* KNO (space group P2₁/m): HSE06 theoretical band gap 4.98 eV
* TiPN₃ (space group Amm2): HSE06 theoretical band gap 1.73 eV
* Li₂PdPt (space group P3̄m1): r²SCAN theoretical band gap 0.00 eV
* Rb₂Se (space group Pnma): HSE06 theoretical band gap 2.64 eV
* RhO(OH) (space group Pmn2₁): an optimally tuned hybrid with spin-orbit coupling theoretical band gap 2.28 eV
* Cs2Sn2O3 (space group R-3m): r²SCAN+rVV10 theoretical band gap 1.14 eV
* Ag₂Bi₂SeS₃ (space group Imm2): HSE06 theoretical band gap 0.78 eV
* RbSbP₂Se₆ (space group P2₁): r²SCAN theoretical band gap 2.18 eV